{"formula": "Te₄TiGeO₁₂", "sg": "P1̄", "xc": "HSE06 hybrid DFT", "calculated E_gap [eV]": 4.55}